Computed values

When acac ligand transfer from adsorbed Mo(acac)2 to the Mo(321) surface leaving adsorbed Mo(acac) (acac: acetylacetonate) is calculated with harmonic transition-state theory on optB88-vdW//rev-vdW-DF2 (remark: the same calculation in rev-vdW-DF2 missed its lab check on barriers; an earlier saddle may be higher), the log10(k1/s⁻¹), forward step, T = 200 °C is 11.6, the log10(k1/s⁻¹), forward step, T = 300 °C is 12.2, the log10(k1/s⁻¹), forward step, T = 400 °C is 12.6 and the log10(k_rev/s⁻¹) at 300 °C, per site at unit coverages is 5.0.
When the reaction Ru(CH2CHCHCH2)(PhEt)* → Ru(cyclo[C(CHCH3)CHCHCHCHCH])(CH2CHCHCH2)* + H* on Ru(0001) precovered with 1.3 PhEt per nm² (1.59 nm² cell, PhEt: ethylbenzene) is calculated with harmonic transition-state theory on optB88-vdW//rev-vdW-DF2 (remark: the same calculation in rev-vdW-DF2 missed its lab check on clean surfaces' barriers; may be too fast, as any rise to the separated fragments isn't counted), the log10(k1/s⁻¹), forward step, T = 200 °C is 8.9, the log10(k1/s⁻¹), forward step, T = 300 °C is 9.6, the log10(k1/s⁻¹), forward step, T = 400 °C is 10.1 and the log₁₀ of the reaction probability per gas-surface collision at 300 °C, without blocking by the layer is 0.0.